First-principles data

crystal & space group & case & method & migration barrier for vacancy-mediated Zn diffusion [eV] \\
\hline
cesium zinc sulfide (Cs2Zn3S4) & Ibam, orthorhombic & ion: Zn, by: vacancy, directions: 1 & PBEsol (on a learned potential's structures, which DFT didn't relax again where its forces were small, with any size correction from that potential's own relaxations) & 0.45 \\